With B3LYP, we obtain for ordered In₀.₇₅Ga₀.₂₅Se₀.₇₅S₀.₂₅ in P3m1, trigonal (-4.5% (0001) biaxial strain, out-of-plane dimension fixed) a calculated Eg^dir of 2.323 eV.